Calculated properties

Crystal & System & Theory & Remark & Stable charge across the gap of bixbyite In2O3 [e] \\
\hline
an O vacancy with added F near the interface of amorphous Al2O3 on bixbyite In2O3(001) & 0.0 Å into the bixbyite In2O3 from interface 1 & hybrid DFT (HSE06) & one site in one model; shallow levels aren't counted & 1 \\